First-principles data

* orthorhombic aluminum oxide chloride (Pmmn, No. 59): HSE06@PBE calculated direct band gap 7.451 eV
* rhombohedral ordered Ge1.5Si1.5N4 (R-3m, No. 166): PBE calculated direct band gap 2.817 eV
* LaYSc2O6 (R3): HSE06 calculated direct band gap 5.884 eV
* orthorhombic indium gallium arsenide InGa2As3 (Imm2, No. 44): r2SCAN+D3(BJ) calculated direct band gap 0.223 eV